| Compound | Space group | Case | Theory | Remark | Defect formation energy [eV] |
|---|---|---|---|---|---|
| Sr2Ag4ZnSn3 | P-4m2 | neutral Ag vacancy (site 3 of 3), 30-atom cell, from the pure elements | DFT-HSE06 | doubtful: it includes the strain energy of another functional's geometry | 0.32 |